At the RPBE on r2SCAN geometries level, a vacancy of Ru in amorphous Ru50Ta50 (mean over sites) (remark: not checked against measurements; a learned potential made the glass; only 2 sites gave a value; sites were chosen for an easy hop of the host's atom) shows a formation energy (against bulk Ru) of 2.04 eV.
According to ωB97M-V//ωB97X-D3(BJ), the gas-phase dissociative ionization e⁻ + GaMeI → GaI⁺ + CH3 + 2 e⁻ (remark: not checked against measurements) has a thermochemical threshold energy at 0 K of 9.99 eV.
At the r2SCAN+rVV10 level, SiMe2(NMe2)2 adsorbed on bare monoclinic ZrO2(-111) (coverage 0.75 per nm², intact) shows a shortest bond from adsorbate N to surface Zr of 2.54 Å, a largest change in Si-N bond length on adsorption of 0.077 Å, a largest change in C-N bond length on adsorption of 0.045 Å and a largest change in C-H bond length on adsorption of -0.011 Å.
At the GGA-PBEsol level, the band of the bend of CH bonded to two C and Hf (mixed with the C-C stretch of CH bonded to two C and Hf; the highest in wavenumber of 6 such; 2 modes per cell) at the reacting site after the step O-Hf(C5H5)(NMe2)2* → O-HfH(C5H5)(NMe2)* + MeN=CH2 (earlier: HfCp(NMe2)3 binds at O-H and loses NMe2 as HNMe2) on α-cristobalite SiO₂(101) slab bearing 4.9 single silanols (≡Si-OH) per square nanometer of surface (1.6 nm² per periodic cell) (remark: not checked against measurements; the product may have lower forms; rough, from few k-points) shows an infrared intensity (per cell, summed over both in-plane directions) of 15 km/mol.
At the rev-vdW-DF2 level, scission of CH₄* into CH₃* and H* on γ-TiAl(110) terminated by Al (remark: this method missed its lab check) shows an activation barrier from the adsorbed reactant of 1.50 eV and an energy of the transition state relative to the gas-phase reactant of 1.39 eV.
According to GGA-PBEsol, Ni substituting for Si at the (011) twin boundary in MnP-type NiSi (1.51 solute atoms per nm²) (remark: not checked against measurements; the solute's site lies off the boundary plane) has a segregation energy from the same sort of site in bulk NiSi (negative if bound) (most stable site) of 0.09 eV.
According to rev-vdW-DF2, Al(NMe2)3 adsorbed on bare W(110) (non-dissociative adsorption, θ = 0.88 nm⁻²) (remark: the same calculation in r2SCAN+rVV10 missed its lab check; counts from the monomer, though the vapour can be largely dimers) has an adsorption energy (negative if bound) of -3.35 eV.
At the HSE06 on r2SCAN geometries level, an O atom (bonded to 2 In and 2 Zn; 3.19 Å from the defect) at an O vacancy holding one H (charge +1; as H on metal; the missing O was bonded to 1 In, 1 Ga and 2 Zn; nearest metals In at 2.0 Å, Zn at 2.3 Å, Zn at 2.4 Å, Ga at 2.7 Å and Zn at 3.5 Å) in amorphous In-Ga-Zn-O (In:Ga:Zn = 1:1:2) (remark: such values missed their lab check; a learned potential made the glass; includes a lasting rearrangement of the glass) shows a quadrupole coupling C_Q of ¹⁷O of -3.22 MHz.
According to ωB97M-V//ωB97X-D3(BJ), gaseous PbCl (name: lead monochloride) has a Pb 6p share of the extra electron's orbital in the relaxed anion of 94 %, a Cl 3p share of the extra electron's orbital in the relaxed anion of 4 % and a root-mean-square radius of the extra electron's orbital in the relaxed anion of 2.2 Å.
According to r2SCAN+rVV10, layered hexagonal (held flat) GaN with Zn on 4.17% of the cation sites and O on 4.17% of the anion sites (stress-free, one quasi-random Ga46Zn2N46O2 cell) (remark: the same calculation in HSE06 missed its lab check) has a calculated band gap (counting any defect levels) of 1.83 eV.
According to scalar-relativistic r2SCAN, a free pair of neutral fluorine and calcium atoms (lowest potential curve found, separated-atom asymptote set to zero) (remark: not checked against measurements) has an interaction energy (0.9 Å apart) of 49.37 eV, an interaction energy (1 Å apart) of 30.20 eV, an interaction energy (1.1 Å apart) of 18.17 eV, an interaction energy (1.2 Å apart) of 9.907 eV, an interaction energy (1.3 Å apart) of 4.048 eV and an interaction energy (1.4 Å apart) of -0.016 eV.
At the GGA-PBEsol level, the band of the Si-H stretch of SiH bonded to three Si (2 modes per cell) at the reacting site before the step SiH2Cl2(g) → SiHCl2* + H* (at two bonded surface atoms (bare Si and bare Si)) on otherwise H-covered Si(110) (1.3 nm² cell) (remark: not checked against measurements) shows an infrared intensity (per cell, field normal to the surface) of 15 km/mol.
At the dielectric-dependent range-separated hybrid r2SCAN level, In substitutional at the Sn site of freestanding single-layer 1T-SnSe₂ (remark: one charge is never the lowest in HSE06 (negative U); such values missed their lab check) shows a transition level above valence band (+1/0) of 1.06 eV, a transition level below conduction band (+1/0) of 1.30 eV, a transition level relative to the vacuum level (+1/0) of -5.98 eV, a transition level above valence band (0/-1) of 0.87 eV, a transition level below conduction band (0/-1) of 1.49 eV and a transition level relative to the vacuum level (0/-1) of -6.18 eV.
At the r2SCAN+rVV10 level, one Ne atom in Si₂N₂O in the amorphous state (at the minimum-energy site of one simulation cell, centre 2.73 Å from the closest atom of the guest-free glass, closest contact Ne···N = 2.76 Å) (remark: not checked against measurements; a learned potential made the glass) shows a solution energy (from the free gas, negative if bound) of -0.09 eV and a zero-point correction to the solution energy of 0.02 eV.
According to harmonic transition-state theory on RPBE//rev-vdW-DF2, the reaction Rh(acac)(CO)2* → Rh(CH3C(O)CHC(CH2)O)(CO)2* + H* on Rh(211) (acac: acetylacetonate) has a log10 of the forward rate constant in s⁻¹ (200 °C) of 4.7, a log10 of the forward rate constant in s⁻¹ (300 °C) of 6.1, a log10 of the forward rate constant in s⁻¹ (400 °C) of 7.0, a log10 of the backward rate constant in s⁻¹ (300 °C, per site at unit coverages) of 6.0 and a log10 of the reaction probability per collision from the gas (300 °C) of 0.0.
At the DD-RSH-CAM level, an interstitial Ta atom (Taᵢ) in HZO [Cmmm, orthorhombic] shows a distance from the Ta atom to its nearest neighbour, O (charge -1) of 2.16 Å, a distance from the Ta atom to its nearest neighbour, O (charge -2) of 2.17 Å and a distance from the Ta atom to its nearest neighbour, O (charge -3) of 2.18 Å.